Compound & Space group & System & Theory & Density of states at the Fermi level [states/eV per atom] & Spin polarisation near the Fermi level [%] & Largest spin moment on one atom [μB] \\
\hline
Rb$_{2}$VPAs & Immm & at 4.5 GPa & DFT-LDA & 0.393 & 32.39 & 1.960 \\